Calculated properties

Formula, Case, Method, Remark, log K_eq at 25 °C
Zr(OH)4(H2O)2 + C5H9NO2 = Zr(C5H8NO2)(OH)3(H2O) + 2 H2O (aqueous), "ligand, in any protonation state: L-prolinate", DLPNO-CCSD(T)/CBS//B3LYP-D4 plus ωB97M-V/SMD solvation with no outer waters, "not checked against measurements, and ωB97M-V/SMD's mean absolute error on binding constants is 9.3 log units", 5.4
ligand exchange [Sn(OH)6]²⁻ + C6H8O7 → [Sn(C6H5O7)(OH)3]²⁻ + 3 H2O in water, "ligand, in any protonation state: citrate", LC-ωPBE-D3(BJ)/SMD//B3LYP-D4 with no outer waters, "not checked against measurements, and ωB97M-V/SMD's mean absolute error on binding constants is 9.3 log units", 27.8